Computed values

Task: estimate the EAM (force field) result for PtCu2Al [P2/m] (remark: doubtful: it relaxed to a cell whose proportions differ from the given one's by over 8%).
Answer: bulk modulus B 126 GPa

Task: estimate the PBE result for rhombohedral ZnK4PAs [R3m, #160].
Answer: bulk modulus B 16 GPa

Q: What does PBEsol give for AuCd3 [Pm-3m]?
A: The bulk modulus B is 89 GPa.

Task: estimate the PBE+D3 result for hexagonal In2SeS [P-6m2, #187].
Answer: bulk modulus B 30 GPa

Q: What does MACE-MPA-0 (machine-learned potential) give for orthorhombic TiGeSi2O8 [Imm2, #44]?
A: The bulk modulus B is 239 GPa.

Task: estimate the PBEsol result for trigonal InSc2N3 [P-3m1, #164].
Answer: bulk modulus B 202 GPa

Task: estimate the BLYP result for cubic dipalladium silicide (Pd2Si) [Fm-3m, #225].
Answer: bulk modulus B 116 GPa

Task: estimate the vdW-DF-C09 result for In2NP [P-4m2].
Answer: bulk modulus B 85 GPa